| Formula | Symmetry | Case | Theory | Remark | Result |
|---|---|---|---|---|---|
| β-Si3N4 | P6_3/m | (Si_N–O_N) defect complex, in its lowest form at each charge | r²SCAN | not checked against measurements | minimum principal component of the elastic dipole tensor, charge state -2, Fermi level at the valence band maximum (positive for expansion) 19.3 eV; median eigenvalue of P_ij for q = -2 and E_F = E_v (positive = lattice expansion) 27.3 eV; largest principal elastic dipole component, q = -2, Fermi level referenced to and set at the VBM (positive sign for lattice dilation) 34.0 eV |
| zinc-blende SiGe | F-43m | C on Si's site next to interstitial H, an ordered alloy, in its lowest form at each charge | HSE | not checked against measurements | lowest principal value of the force dipole tensor at defect charge q = 0 (positive when it dilates the crystal) -9.2 eV; middle principal value of the elastic dipole tensor P_ij at q = 0 (positive = expands the crystal) -9.2 eV; largest eigenvalue of the defect force-dipole tensor at charge 0 (positive when the defect expands the lattice) 6.1 eV |
| GaN | - | Co_i, in its lowest form at each charge | HSE | not checked against measurements | minimum principal component of the elastic dipole tensor, charge state +2, Fermi level at the valence band maximum (positive for expansion) 9.0 eV; median eigenvalue of P_ij for q = +2 and E_F = E_v (positive = lattice expansion) 16.9 eV; largest principal elastic dipole component, q = +2, Fermi level referenced to and set at the VBM (positive sign for lattice dilation) 16.9 eV |
| theta-Al2O3 | C2/m | interstitial F, in the lowest form on its migration path | r²SCAN | not checked against measurements | minimum principal component of the elastic dipole tensor, charge state -1, Fermi level at the valence band maximum (positive for expansion) 8.7 eV; median eigenvalue of P_ij for q = -1 and E_F = E_v (positive = lattice expansion) 11.1 eV; largest principal elastic dipole component, q = -1, Fermi level referenced to and set at the VBM (positive sign for lattice dilation) 18.1 eV |
| quartz (SiO2) | P3_221 | (V_O–V_O) defect complex, in its lowest form at each charge | r²SCAN | the supercell may bias an open shell's anisotropy; not checked against measurements | minimum principal component of the elastic dipole tensor, charge state -1, Fermi level at the valence band maximum (positive for expansion) -6.3 eV; median eigenvalue of P_ij for q = -1 and E_F = E_v (positive = lattice expansion) -1.3 eV; largest principal elastic dipole component, q = -1, Fermi level referenced to and set at the VBM (positive sign for lattice dilation) 0.7 eV |
| 4H-SiC | P63mc | N on C's site next to a vacancy of C, in the lowest form on its migration path | GGA-PBEsol | a rival form or path lies close; the pair may not be bound; the supercell may bias an open shell's anisotropy; not checked against measurements | minimum principal component of the elastic dipole tensor, charge state +2, Fermi level at the valence band maximum (positive for expansion) -11.8 eV; median eigenvalue of P_ij for q = +2 and E_F = E_v (positive = lattice expansion) -6.2 eV; largest principal elastic dipole component, q = +2, Fermi level referenced to and set at the VBM (positive sign for lattice dilation) 3.1 eV |
| monoclinic HfO2 | P2_1/c | Na_Hf, in its lowest form at each charge | DD-r2SCAN | not checked against measurements | minimum principal component of the elastic dipole tensor, charge state -3, Fermi level at the valence band maximum (positive for expansion) 6.6 eV; median eigenvalue of P_ij for q = -3 and E_F = E_v (positive = lattice expansion) 8.2 eV; largest principal elastic dipole component, q = -3, Fermi level referenced to and set at the VBM (positive sign for lattice dilation) 21.3 eV |
| monoclinic Ga2O3 | - | Os_Ga, in its lowest form at each charge | r²SCAN | the supercell may bias an open shell's anisotropy; not checked against measurements | minimum principal component of the elastic dipole tensor, charge state +1, Fermi level at the valence band maximum (positive for expansion) 2.1 eV; median eigenvalue of P_ij for q = +1 and E_F = E_v (positive = lattice expansion) 3.9 eV; largest principal elastic dipole component, q = +1, Fermi level referenced to and set at the VBM (positive sign for lattice dilation) 6.8 eV |